First-principles data

compound & case & theory & remark & thermodynamic energy threshold E$_{thr}$ at 0 K [eV] \\
\hline
gas-phase dissociative ionization e⁻ + NbCl5(NCMe) → NbCl5 + MeCN⁺ + 2 e⁻ & NCMe: acetonitrile & PBE0-D3(BJ)//ωB97X-D3(BJ) & not checked against measurements & 12.53 \\
gas-phase DEA pathway from Y(NCO)3 to the fragment anion NCO⁻ and its neutral counterpart Y(NCO)2 & - & B2GP-PLYP-D3(BJ)//ωB97X-D3(BJ) & not checked against measurements & 1.79 \\
the gas-phase ion-pair formation e⁻ + InMe3(NHMe2) → InMe2(NHMe2)⁺ + CH3⁻ + e⁻ & - & CCSD(T)//ωB97X-D3(BJ) & not checked against measurements & 7.76 \\
gas-phase dissociative electron attachment e⁻ + TeCl(NEt2) → TeCl⁻ + NEt2 & - & PBE0-D3(BJ)//ωB97X-D3(BJ) & not checked against measurements & -0.36 \\